First-principles data

Q: What does r2SCAN+rVV10 give for rhombohedral KTh₂Ga₂Ge₂N₂ (0001) (R3̄m, No. 166)?
A: The γ_surf is 0.22 J/m2.

Task: estimate the PBEsol result for Mg5Rh2Pt4Sn (P4/mmm).
Answer: crystallographic density Dx 10.97 g/cm^3, energy relative to the most stable decomposition products 50 meV atom⁻¹ and N(EF) 0.20 per eV per atom